Compound  Space group  System  Theory  Remark  Average volume per atom [Å³ per atom]
RbICl<sub>6</sub>  No. 166  -  LAK  -  30
PbB<sub>2</sub>HfO<sub>6</sub>  No. 148  -  r2SCAN  -  12
Co<sub>2</sub>Ni<sub>3</sub>Al<sub>3</sub>  No. 123  -  HSE06  -  11
Ta<sub>2</sub>V  No. 139  -  HSE06  -  17
TaNi  No. 221  -  HSE06  -  14
Ce<sub>3</sub>GeN  No. 221  -  r2SCAN  doubtful  23
In2SnGeGa2Se6  Amm2  -  PBEsol  -  23
MgSi<sub>2</sub>O<sub>5</sub>  No. 63  -  PBEsol  -  9
CaAgGe  No. 194  -  PBEsol  -  21
Ta<sub>8</sub>Re  No. 139  -  SevenNet-l3i5 (machine-learned potential)  -  18
Na6CdSn2  C2/m  -  MACE-MPA-0 (machine-learned potential)  -  30
C8H7ClO2Ru  P-1  +3% biaxial strain in the (001) plane  rVV10  -  12
Pb2SeTe  Imma  -  r2SCAN  -  32
BaYLiS<sub>3</sub>  No. 11  -  PBEsol  -  24
Ti<sub>4</sub>C<sub>2</sub>PSe  No. 187  -  r2SCAN  -  13
ZrW2NbC4  C2/m  -  SevenNet-0 (machine-learned potential)  -  11